Simulation summary

r2SCAN predicts that CoNi2Al3 (space group P4/mmm, tetragonal) (same cell size and shape as CoNi2Ga3) has a transverse speed of sound in a polycrystal of 3.976 km/s and an elastic Debye temperature of 578.3 K.
PBEsol gives Cr2FeGaN (space group P4/mmm, tetragonal) a transverse speed of sound in a polycrystal of 4.138 km/s and an elastic Debye temperature of 625.1 K.
SevenNet-l3i5 (machine-learned potential) predicts that MnFeCo3Ni3 (space group Cmmm, orthorhombic) has a transverse speed of sound in a polycrystal of 3.107 km/s and an elastic Debye temperature of 465.8 K.
PBEsol predicts that CaZn2O3 (space group Immm, orthorhombic) has a transverse speed of sound in a polycrystal of 3.146 km/s and an elastic Debye temperature of 466.5 K.
r2SCAN predicts that SrY2Se4 (space group P2/m) has a transverse speed of sound in a polycrystal of 2.492 km/s and an elastic Debye temperature of 263.3 K.
PBEsol predicts that Li4CoN2 (space group Immm) has a transverse speed of sound in a polycrystal of 3.511 km/s and an elastic Debye temperature of 511.4 K.
HSE06 gives W2Co3Cu (space group R-3m, rhombohedral) a transverse speed of sound in a polycrystal of 2.831 km/s and an elastic Debye temperature of 404.0 K.
r2SCAN gives AlBN2 (space group P3m1, trigonal) a transverse speed of sound in a polycrystal of 6.642 km/s and an elastic Debye temperature of 1090 K.